We ran HSE06+D3(BJ) on TiNb3S8 (P-3m1) (-3% biaxial strain in the (0001) plane, other dimensions held) and found that its calculated band gap is 0.0 eV.
We ran HSE on Lu2CoCuO6 (R-3, #148) and found that its calculated band gap is 1.9 eV.